{"formula": "trigonal Al2InSrSb", "sg": "P3m1, trigonal", "case": "(11-20) facet, film thickness 4.5 Å", "xc": "DFT-PBEsol", "mean distance to the nearest neighbour [Å]": 2.821, "distance between the film's outermost nuclei [Å]": 3.216, "shortest distance between two atoms [Å]": 2.690}
{"formula": "trigonal Al3NiPt", "sg": "P3m1, trigonal", "case": "(11-20) facet, film thickness 8.2 Å", "xc": "DFT-r2SCAN", "mean distance to the nearest neighbour [Å]": 2.449, "distance between the film's outermost nuclei [Å]": 6.224, "shortest distance between two atoms [Å]": 2.386}